## diamond cubic silicon, nearest-neighbor $\mathrm{Co_{i}}$–$\mathrm{Ge_{Si}}$ pair, charge +1, spin 1, about C2v symmetry, nucleus: Si with 4 Si at 2.36 to 2.39 Å and 1 Co at 2.75 Å, 2.75 Å from the atom with the most spin, mean of 4 alike
PBEsol on HSE06 geometries results
remark: the isotropic part lacks core polarization
isotropic part of the ²⁹Si hyperfine tensor: -6.91 MHz
silicon-29 dipolar hyperfine coupling constant (A∥ − A$_{iso}$)/2: -1.88 MHz